DFT results

Q: What does DFT (PBEsol) give for Cd₃In in R-3m, #166 (remark: doubtful: it relaxed to a cell whose proportions differ from the given one's by over 8%)?
A: The lowest Γ-point phonon frequency excluding acoustic modes (imaginary reported as negative) is 27.46 cm-1.

Q: What does PBE+D3(BJ) give for Si₂CGe in R3m, #160?
A: The average DOS within approximately ±0.4 eV of the Fermi level is 0.185 states/eV per atom.

Q: What does PET-OMat-S (machine-learned potential) give for AuAlTe₂ in P3m1, #156?
A: The atomic volume is 32 A^3/atom.

Task: estimate the DFT (PBEsol) result for NaGaSiGeO₆ in C2, #5.
Answer: crystal density 4.355 g cm⁻³, mean nearest-neighbour (NN) spacing 1.770 Å, cell length a 9.790 Å, b lattice parameter 8.776 Å, c lattice constant 5.391 Å and angle between the a and c axes of the conventional cell 107.6 degrees